Formula	Space group	Case	Theory	Remark	Stretching force constant between Fe and Ge (the 10th nearest Ge) [eV/Å²]
diamond-cubic germanium	Fd-3m	Fe$_{i}$, net charge: +1, number of unpaired electrons: 3	DFT-r2SCAN	rough, as its electronic state depends on the k-points; rough, as an atom is too loosely held to be harmonic	1.0